HISS predicts that interstitial H in amorphous In-Ga-Zn oxide (In:Ga:Zn = 2:1:1) (Fermi level at the conduction band minimum, against ½H2) (remark: a learned potential made the glass; not checked against measurements; some of its traps are shallow in r2SCAN, and may ionise in a larger cell) has a site-to-site variation (standard deviation) of ΔH<sub>f</sub> for the defect with charge -1 of 0.45 eV.
LAK on r2SCAN geometries gives an O atom (bonded to 3 Ga; 3.16 Å from the defect) (the lower in coupling of 2 such) at interstitial H (charge +1; as a hydroxyl; nearest metals Ga at 2.5 Å, Ga at 2.5 Å, Zn at 2.6 Å, Zn at 2.9 Å and Ga at 3.1 Å) in amorphous Ga-Zn oxide (Ga:Zn = 5:1) (remark: such values missed their lab check; a learned potential made the glass) a ¹⁷O quadrupolar coupling constant C_Q of 3.29 MHz.
HSE06 predicts that Te vacancy in freestanding monolayer GaTe (remark: not checked against measurements) has a neutral defect formation energy relative to bulk Te of 2.67 eV, a formation energy at q = 0 under gallium-rich conditions of 1.74 eV and a formation energy at q = 0 under tellurium-rich conditions of 2.67 eV.
r2SCAN+rVV10 gives monoclinic Hf<sub>0.5</sub>Zr<sub>0.5</sub>O<sub>2</sub> of space group P21/c doped with La (3.12% of cation sites) and Gd (3.12% of cation sites), compensated by vacancies on 1.56% of O sites (unstressed, disorder represented by a single Hf<sub>15</sub>Zr<sub>15</sub>LaGdO<sub>63</sub> quasirandom cell) an effective coordination number of Gd of 6.8, a mean bond distance of Gd to its bonded neighbours of 2.282 angstrom, an effective coordination number of O of 3.4 and a mean bond distance of O to its bonded neighbours of 2.139 angstrom.
HSE06 predicts that F on C's site next to a vacancy of C in 4H-SiC in P63mc (4H polytype, charge 0, spin 1/2, on the quasi-cubic site of C and the quasi-cubic site of C, about C1 symmetry, nucleus: C with 4 Si at 1.86 to 1.89 Å, 1.86 Å from the atom with the most spin) has an A(¹³C) principal value (smallest in magnitude) of 0.82 MHz, an A(¹³C) principal value (second largest in magnitude) of 0.89 MHz, an A(¹³C) principal value (largest in magnitude) of 10.4 MHz and a core spin-polarisation contribution to the ¹³C Fermi contact term of -1.98 MHz.
PBEsol ΔSCF on r2SCAN+rVV10 geometries predicts that a surface O atom (bonded to H and 2 Al, and to Ti of the adsorbate; donating 2 H bonds to O; level with the adsorbate-free surface's top heavy atom; one of 3 alike) beside intact adsorbed TiBr4 on hydroxylated α-Al2O3(0001), with 15.3 bridging OH per nm² (coverage 0.73 per nm²) (remark: its lab check passed, but had no case like this) has an E<sub>B</sub>(O 1s) (adsorbate-free surface E<sub>vac</sub> = 0, calibrated to one experimental line) of 535.96 eV and a ΔBE(O 1s) vs. the substrate peak of 1.62 eV.
RPBE gives Al at the Σ13 (431)[-111] symmetric tilt grain boundary in fcc Cu (one solute atom per 0.98 nm²) (remark: only its sign in r2SCAN was checked against measurements) a change in Griffith work of interfacial separation per solute atom (Rice-Wang, negative if embrittling), solute at the energetically preferred site on either fracture surface of 0.09 eV.
RPBE//rev-vdW-DF2 gives the conversion of adsorbed Ti(NH)Br<sub>2</sub> to adsorbed Ti(HBr)NBr on the N/Ti-terminated TiN(100) surface (remark: this method puts whole depositions too far uphill) a ΔE<sub>r</sub> (each adsorbed species calculated separately) of 2.67 eV.
CCSD(T)//ωB97X-D3(BJ) predicts that the gas-phase dissociative electron attachment e⁻ + SiHF → SiF⁻ + H (remark: not checked against measurements) has a thermodynamic threshold energy at 0 K of 2.33 eV.
PBE0-D3(BJ)//ωB97X-D3(BJ) gives the gas-phase dissociative electron attachment e⁻ + GaH3(NHMe2) → GaH3⁻ + HNMe2 (remark: not checked against measurements) a thermodynamic threshold energy at 0 K of 0.69 eV.
r²SCAN gives an As dangling bond (backed by one As, one Ga and one In) with added F near the interface of Al2O3 on As-terminated In0.5Ga0.5As(001) (at a depth of 0.9 Å in In<sub>0.5</sub>Ga<sub>0.5</sub>As, measured from interface 1 between its upper As-terminated (001) face and Al<sub>2</sub>O<sub>3</sub>) (remark: one site in one model; a lower structure may be missing; the passivant doesn't stay bonded at the defect; the defect moves or rebonds away from this site; the same calculation in HSE06 missed its lab check) an E(-1/-2) − E<sub>V</sub>, with E<sub>V</sub> of In<sub>0.5</sub>Ga<sub>0.5</sub>As of 0.13 eV.
CCSD(T)//ωB97X-D3(BJ) gives the gas-phase dissociative ionization e⁻ + tBuNH2 → CH3C(CH2)(CH3)NH2⁺ (rearranged) + H + 2 e⁻ (parent molecule: tert-butylamine) a thermodynamic threshold energy at 0 K of 9.27 eV.
HSE06-D3(BJ)//r2SCAN+rVV10 gives the reaction Ru(EtCp)2 → C14H17Ru* + H* (by C-H scission, and then H2O leaves to the gas; Ru(EtCp)2 = bis(ethylcyclopentadienyl)ruthenium) at a full inhibitor layer of (dimethylamino)trimethylsilane (bound by SiMe3(NMe2) + H* → SiC3H9* + C2H7N; 2.8 per nm²), less one molecule per cell, on Cu<sub>2</sub>O(100) with 5.6 bridging OH per 100 Å² (model for the native oxide on copper) (in-plane cell area 1.43 nm²) (remark: not checked against measurements; from a constrained structure, not a true saddle; the highest top is that of the by-product's leaving; the true top may be higher) an energy of the transition state with respect to the separated reactants of 1.02 eV, a surface reaction barrier starting from the adsorbed state of 1.99 eV and an energy of an earlier top, at which the bonds change (relative to the separated reactants) of 0.68 eV.
r²SCAN predicts that a suspended 0.62 nm diameter [100]-oriented nanowire of cubic Mo in Im-3m (6 atoms/cell) (remark: not checked against measurements) has a formation energy per atom relative to the parent bulk crystal at 0 K of 1.971 eV atom⁻¹ and an effective surface energy γ<sub>eff</sub> at 0 K (excess energy per nominal area) of 3.10 J/m².
HSE06 on r2SCAN geometries predicts that a Zn atom (bonded to 4 O; 3.67 Å from the defect) at interstitial H (charge +1; as a hydroxyl; nearest metals Zn at 2.1 Å, Zn at 2.4 Å, In at 2.6 Å, In at 2.7 Å and Zn at 2.7 Å) in amorphous In-Zn-O with In:Zn = 1:3 (remark: such values missed their lab check; a learned potential made the glass; includes a lasting rearrangement of the glass) has a ⁶⁷Zn NMR quadrupolar coupling parameter C_Q of 8.1 MHz.
HSE06 gives interstitial H in zinc-blende InP in F-43m (in its lowest form at each charge) a shift of the defect formation energy on -1.5% hydrostatic volume change, q = -1, Fermi level pinned at the valence band maximum of 5 meV, a change in defect formation energy at -2% biaxial strain in the (001) plane, most favorable orientation, charge state -1, Fermi level at the VBM of -65 meV and a formation energy at -1% strain under [110] uniaxial stress relative to the unstrained crystal, charge state -1, energetically most favourable orientation, Fermi level at the valence band maximum of -59 meV.
HSE06 + Boltzmann transport with a constant mean free path gives tetragonal BaMg<sub>2</sub>Pb<sub>2</sub> in P4/nmm (r2SCAN-relaxed structure) (remark: not checked against measurements) an orbital MR (B ⊥ I, Bλ = 100 T nm, three-axis average) of 2.4 %, an orbital MR (B ⊥ I, Bλ = 1000 T nm, three-axis average) of 110 %, an orbital LMR at B × MFP = 100 T nm (mean of three axes) of 1.4 % and an orbital LMR at B × MFP = 1000 T nm (mean of three axes) of 23 %.
PBEsol ΔSCF on r2SCAN geometries predicts that B on Al's site next to a vacancy of N in wurtzite AlN in P63mc (charge -1, atom: Al with 3 N at 1.92 to 2.06 Å and 1 B at 2.30 Å, 1.7 Å from the defect) (remark: such values missed their lab check, which had only other elements) has a ΔBE(Al 2p) vs. defect-free bulk of -0.82 eV.
ωB97X-D3(BJ) gives the protolytic elimination of HF from MoOF<sub>4</sub> + N<sub>2</sub>H<sub>4</sub> to form MoO(NH<sub>2</sub>NH)F<sub>3</sub> in the gas phase a 298 K reaction entropy at 1 bar of -23.6 J/(mol K) and a ΔZPE of reaction of -4.9 kJ/mol.
transition-state theory with Eckart tunneling on PW6B95-D3(BJ)//ωB97X-D3(BJ) predicts that the ligand-exchange pathway from MoF<sub>5</sub> + BH<sub>3</sub> to MoHF<sub>4</sub> + BH<sub>2</sub>F in the gas phase (remark: not checked against measurements; in ωB97M-V at 300 °C it's limited by collisions, so only an upper bound; overstated, as the saddle lies below the reactants) has a common logarithm of the high-pressure limiting rate coefficient in cm³ molecule⁻¹ s⁻¹ at 100 °C of -9.2, a common logarithm of the high-pressure limiting rate coefficient in cm³ molecule⁻¹ s⁻¹ at 200 °C of -9.2, a common logarithm of the high-pressure limiting rate coefficient in cm³ molecule⁻¹ s⁻¹ at 300 °C of -9.1 and a common logarithm of the high-pressure limiting rate coefficient in cm³ molecule⁻¹ s⁻¹ at 400 °C of -9.1.
r²SCAN gives a Zn atom (neighbours O at 1.97, 1.97 and 2.07 Å; nearest metal Ga at 2.79 Å; 1.37 Å from the defect) at an O vacancy (charge +1; the missing O was bonded to 1 Ga and 3 Zn; nearest metals Zn at 1.4 Å, Ga at 1.6 Å, Ga at 3.2 Å, Zn at 3.2 Å and Ga at 3.6 Å) in amorphous In-Ga-Zn oxide (In:Ga:Zn = 1:3:2) (remark: a learned potential made the glass; this form is never the stable one in HSE06) a s-orbital spin population in the atom's PAW sphere of 0.075 electrons, a p-orbital spin population in the atom's PAW sphere of 0.065 electrons and a d component of the site-projected spin magnetisation (PAW sphere) of 0.005 electrons.
CCSD(T)//ωB97X-D3(BJ) predicts that the gas-phase dissociative electron attachment e⁻ + SiCpH2 → SiH2 + Cp⁻ (remark: not checked against measurements) has a thermodynamic threshold energy at 0 K of 0.23 eV.
PBE0-D3(BJ)//ωB97X-D3(BJ) gives the gas-phase reaction Ru(C2H5)Cp(CO) + SiH3OH → RuH(OSiH3)(C2H5)Cp(CO) (second reactant: a molecular model of a lone silanol, in its smallest model; surface modeled: silica) (remark: not checked against measurements; a species has a lower, rearranged form) a molar reaction enthalpy Δ<sub>r</sub>H at T = 298 K of 41.6 kJ/mol.
LDA predicts that tetragonal (P42/nmc) Hf0.5Zr0.5O2 with Sr on 3.12% of the cation sites and compensating vacancies on 1.56% of the O sites (stress-free, one quasi-random Zr16Hf15SrO63 cell) (remark: not checked against measurements) has a calculated electronic band gap (counting any defect levels) of 3.98 eV.
r2SCAN+rVV10 gives the ligand transfer F* + SiCl4 → Cl* + SiFCl3, which hands Cl to the added Zr atom (originally bonded to 6 F) on β-ZrF<sub>4</sub>(100) bearing one additional ZrF<sub>4</sub> unit (1.54 nm² slab cell) a Bader charge of the reacting Zr atom in the activated complex of 2.82 e, a Bader charge of the reacting F atom in the activated complex of -0.84 e, a Bader charge of the reacting Si atom in the activated complex of 3.04 e and a Bader charge of the reacting Cl atom in the activated complex of -0.64 e.
rev-vdW-DF2//r2SCAN+rVV10 gives the reaction O-[C5H13O2Si]* + Ru(EtCp)(dmpd) → O-Ru(EtCp)* + [C5H13O2Si]dmpd (Ru(EtCp)(dmpd) = (2,4-dimethylpentadienyl)(ethylcyclopentadienyl)ruthenium) at a full inhibitor layer of trimethoxy(propyl)silane (bound by Si(nPr)(OMe)3 + H* → SiC5H13O2* + CH4O; 2.8 per nm²), less one molecule per cell, on amorphous SiO2 with 4.1 OH per nm² (1.45 nm² cell) (remark: not checked against measurements; one patch of a glass that a learned potential made; the slab has a lower form) an adsorbed-product state energy with respect to the isolated reactants of 2.13 eV.
r2SCAN+rVV10 predicts that a C atom (in C14H17Ru; bonded to H, 2 C and Ru, and to Ir of the surface) of the adsorbed product of the step Ru(EtCp)2 → C14H17Ru* + H* (Ru(EtCp)2 dissociates at a C-H bond of an ethyl's CH3) on adsorbate-free Ir(111) (adsorption density 0.98 nm⁻²) (remark: the product may have lower forms) has a C-H bond distance of 1.14 angstrom, a r(C-C) of 1.46 angstrom, a C-Ru bond distance of 2.21 angstrom, an interatomic distance of the C-Ir bond (adsorbate to substrate) of 2.25 angstrom and a vertical offset Δz from the highest non-H atom of the pre-adsorption surface of 2.3 angstrom.
HSE06 on r2SCAN geometries predicts that an O atom (bonded to 1 Ga and 2 Zn; 2.97 Å from the defect) at an O vacancy holding two H (charge 0; as two H on metals; the missing O was bonded to 2 In and 2 Zn; nearest metals In at 2.0 Å, Zn at 2.2 Å, In at 2.3 Å, Zn at 2.5 Å and Zn at 3.5 Å) in amorphous InGaZnO<sub>4</sub> with a low mass density of 5.53 g cm⁻³ (remark: such values missed their lab check; a learned potential made the glass) has a ¹⁷O quadrupolar coupling constant C_Q of 3.93 MHz.
r2SCAN+rVV10 predicts that the band of the rock of CH3 bonded to N (mixed with the rock of CH3 bonded to C; the lower in wavenumber of 2 such; 5 modes per cell) at the reacting site after the step N-H* + Hf(NEtMe)4 → N-Hf(NEtMe)3* + HNEtMe on β-Si<sub>3</sub>N<sub>4</sub>(0001) with surface densities of 6.0 nm⁻² for NH<sub>2</sub> and 6.0 nm⁻² for NH (1.5 nm² per periodic cell) (remark: the product may have lower forms) has a band composition (share of the assigned motion) of 56 %.
rev-vdW-DF2//r2SCAN+rVV10 gives CO2 adsorbed on Si(111), with one CH3 on each top Si atom (coverage 0.87 per nm², reacted: C2H3O2 (with CH3 from the surface, on Si)) (remark: not checked against measurements; other products may be lower) a reactive adsorption energy E<sub>ads</sub> vs. gas-phase adsorbate (more negative = stronger binding) of -0.53 eV.
HSE06//r2SCAN+rVV10 gives the reaction O(surface) + 2 HF(g) → 2 F(surface) + H2O(g) on pristine monoclinic HfO<sub>2</sub>(-111) slab after swapping 0.8 O atoms per nm² for 2 F atoms each (1.31 nm² slab cell) (remark: not checked against measurements) a mean ΔE<sub>rxn</sub> from zero up to this coverage of -2.33 eV.
r2SCAN-D4//ωB97X-D3(BJ) gives the electron-impact fragmentation of MnH(CO)<sub>2</sub> gas into the anion MnH(CO)⁻ and the cation CO⁺ (remark: not checked against measurements; a ground state's spin is unsure) a thermodynamic threshold energy at 0 K of 14.08 eV.